Calculated properties

compound, space group, functional, remark, elastic Debye temperature [K]
InLiO, P4/mmm, MACE-MPA-0 (machine-learned potential), -, 329.2
orthorhombic perovskite NbRbO3, -, DFT (PBEsol), -, 423.3
Ga4Pt, "Fmmm, No. 69", PET-OMat-S (machine-learned potential), doubtful: it relaxed to a cell whose proportions differ from the given one's by over 8%, 93.90
VHfSiGe, "Cm, No. 8", PET-OMAD-S (machine-learned potential), -, 296.5
Ta4CN, P-3, PET-MAD-S 1.6 (machine-learned potential), -, 403.6
ordered Hf0.5Zr0.5Si, "P4/mmm, No. 123", DFT (PBE), -, 319.1
MoW2O9, "Cmmm, No. 65", DFT (PBE), -, 592.6
ordered Nb0.5Ta0.5C, "P4/mmm, No. 123", DFT (PBEsol), -, 665.0
In2LuGe, "P4/mmm, No. 123", PW91, -, 190.9
ordered Si0.1Ge0.9, "Imm2, No. 44", SevenNet-l3i5 (machine-learned potential), -, 287.3
AlRu2Ta, "P4/mmm, No. 123", DFT (PBE), -, 436.7
ScIn2GaO6, R3, DFT (PBEsol), -, 497.0